DFT results

We ran r²SCAN with HSE06's shift on glassy silicon calcium oxynitride (Si0.59Ca0.41O1.216N0.249) (remark: a learned potential made the glass) and found that its theoretical Tauc gap is 5.61 eV and its refractive index at 633 nm is 1.696. When glassy Ca0.4Si0.38Al0.22O1.49 is calculated with r²SCAN with HSE06's shift (remark: a learned potential made the glass), the theoretical Tauc gap is 6.05 eV and the refractive index at 633 nm is 1.628.